Simulation summary

platinum palladium silicide (PtPdSi2) (P21/m) by r2SCAN => E_form -0.62 eV/atom
Ni2AgCuIn8 (P422) by r2SCAN => E_form -0.08 eV/atom
intermetallic CoGaAl (P42/mmc), uniaxially strained by +3% along [001] by r2SCAN => a 4.050 Å, c lattice constant 5.394 Å, volumetric mass density 5.842 g/cm^3, avg. NN distance rNN 2.433 Å, d_min(Co–first shell) 2.433 Å, largest Co–ligand distance in the first coordination shell 2.697 Å
yttrium indium aluminum nitride (YIn3AlN5) (Imm2), at the lattice parameters of ScIn3AlN5 by HSE06 => average electron effective mass 0.17 m_e